DFT results

Q: What does HSE06-D3(BJ)//r2SCAN+rVV10 give for the etch step (*Si)GeH(OH)2 + H2O(g) → *SiH + GeH(OH)3(g) (H2O breaking the last Ge-Si back bond) on Si(111) with one H on each top Si atom (1.15 nm² surface cell) (remark: not checked against measurements)?
A: The adsorption energy E_ads prior to reaction, with negative values for exothermic adsorption is -0.38 eV, the overall reaction energy, separated reactants to separated products is 0.33 eV, the reaction energy before product desorption, relative to the separated reactants is 0.03 eV and the ΔE_des of the gaseous product is 0.30 eV.

Q: What does harmonic transition-state theory on rev-vdW-DF2 give for the Langmuir–Hinshelwood step MoO2Cl2* + B* → MoO2Cl* + BCl* on the (110) surface of Mo precovered with 23.2 B per nm² (surface cell area 1.12 nm²) (remark: this method missed its lab check on clean surfaces' barriers; the barrier may be far too high, as the path may not begin at the reactant's lowest pose; may be too fast, as any rise to the separated fragments isn't counted)?
A: The log10 of the forward rate constant in s⁻¹ at 200 °C, per site at unit coverages is -10.7, the log10 of the forward rate constant in s⁻¹ at 300 °C, per site at unit coverages is -6.4 and the log10 of the forward rate constant in s⁻¹ at 400 °C, per site at unit coverages is -3.3.